DFT results

formula	system	method	remark	s-like net spin within the atom's PAW radius [electrons]	p-projected spin density integrated over the atomic PAW sphere [electrons]	spin-up minus spin-down d occupation in the atom's PAW sphere [electrons]
amorphous InGaZnO4 of low density (5.53 g/cm³)	Zn atom (neighbours O at 1.99, 2.01, 2.01 and 2.05 Å; nearest metal Ga at 2.87 Å; 1.87 Å from the defect) at an O vacancy (charge +1; the missing O was bonded to 1 In, 1 Ga and 1 Zn; nearest metals Ga at 1.7 Å, Zn at 1.9 Å, In at 2.3 Å, Ga at 2.8 Å and Ga at 3.3 Å)	LAK on r2SCAN geometries	a learned potential made the glass; this form is never the stable one in HSE06	0.009	0.022	0.023